Calculated properties

Formula, Space group, Case, Functional, Remark, Result, measured
Ta2N, P63/mmc, on the lattice of Mo2N, r²SCAN, without LO-TO splitting, highest Γ-point phonon frequency 713 1/cm, -
La2TeH4, #166, -, LDA, -, hole conductivity effective mass (directional harmonic mean) 0.657 m0, -
WC-type molybdenum mononitride, -, -, HSE06, -, DOS within ~0.2 eV of EF 0.418 states/eV per atom; mean magnitude of the group velocity on the Fermi surface 8.264 10⁵ m/s, -
RuCuGa2, #225, -, r²SCAN, -, theoretical VBM–CBM gap 0.0 eV, -
Be2Sn2PAs3, #5, -, HISS, -, theoretical VBM–CBM gap 1.6 eV, -
CsKNa2Te2, #99, -, PET-OMat-S (machine-learned potential), -, lowest zone-center optical phonon frequency (negative if imaginary) 48.69 1/cm, -
CoIr3Sb4Te4, #146, (0001) plane strained biaxially by -1.2%, HSE06, -, mean atomic volume 21 Å3/atom, -
A7 elemental antimony, -, +2.25% shear deformation between [1-100] and [0001], optB88-vdW, -, theoretical VBM–CBM gap 0.0 eV, unstrained Sb (amorphous): band gap 0.1 eV
Mo2W7, #164, -, EAM (force field), -, B0 296 GPa, -
Pd5SiP, #123, at the lattice parameters of Ni5SiP, BLYP, -, DOS within ~0.2 eV of EF 0.382 states/eV per atom, -
Ta2CrFe, #225, (001) plane strained biaxially by +3%, r²SCAN, -, lowest zone-center optical phonon frequency (negative if imaginary) 150.8 1/cm, -
TaNiCuAl, #216, -, EAM (force field), -, Hill shear modulus 21.71 GPa; Hill-averaged Young's modulus 61.32 GPa; stiffness matrix element C11 119.7 GPa; stiffness matrix element C12 114.9 GPa; stiffness matrix element C44 61.33 GPa; isotropic Poisson ratio (VRH) 0.412, -
Be2SnGeP4, #82, (001) plane strained biaxially by -1.5%, r²SCAN, -, lowest zone-center optical phonon frequency (negative if imaginary) 120.5 1/cm, -
In2Ga3P3As2, #160, (11-20) plane strained biaxially by +1.5%, PBEsol, -, mean atomic volume 24 Å3/atom, -
TiCrRu5Ir, #38, -, HSE06, -, mean atomic volume 13 Å3/atom, -
Na2YSbTe4, P2/m, -, LDA, doubtful: it includes the strain energy of another functional's geometry, ΔEf -0.9 eV atom⁻¹, -